First-principles data

r2SCAN predicts that the barium platinum germanide BaPt2Ge (Pmmn) has a states at the Fermi level of 0.35 per eV per atom.

r2SCAN predicts that ordered Mg0.625Hg0.375 (P6_3/mcm) has a states at the Fermi level of 0.26 per eV per atom.

r2SCAN gives CaRh3Sn2 intermetallic (P6/mmm) a states at the Fermi level of 0.41 per eV per atom.

r2SCAN predicts that the samarium ruthenium boride SmRu3B2 (P6/mmm) has a states at the Fermi level of 0.60 per eV per atom.

r2SCAN predicts that Ca2Au3Al4Ge (P-4m2) has a states at the Fermi level of 0.41 per eV per atom.

r2SCAN predicts that the nickel palladium arsenide NiPd3As8 (R-3) has a states at the Fermi level of 0.17 per eV per atom.

r2SCAN predicts that the scandium magnesium germanide Sc4MgGe4 (Pnma) has a states at the Fermi level of 0.54 per eV per atom.

r²SCAN+rVV10 gives Zr2AsSe2 (R-3m) a states at the Fermi level of 0.35 per eV per atom.

r2SCAN predicts that SrMg5Zn3 (Cmcm) has a states at the Fermi level of 0.38 per eV per atom.

r2SCAN gives the hafnium antimonide Hf2Sb (I4/mmm) a states at the Fermi level of 0.49 per eV per atom.

r2SCAN gives the lithium boride LiB15 (Imma) a states at the Fermi level of 0.021 per eV per atom.

r2SCAN gives the scandium gold gallium oxide Sc4AuGaO (Cmcm) a states at the Fermi level of 0.28 per eV per atom.

r2SCAN gives SrAl3 intermetallic (P6_3/mmc) a states at the Fermi level of 0.63 per eV per atom.

r²SCAN+rVV10 gives the titanium vanadium telluride TiV2Te6 (C2/m) a states at the Fermi level of 0.44 per eV per atom.

r2SCAN predicts that the barium platinum silicide Ba2Pt5Si (I4mm) has a states at the Fermi level of 0.33 per eV per atom.

r2SCAN gives MnRhPdPt intermetallic (Pmmm) a states at the Fermi level of 0.84 per eV per atom.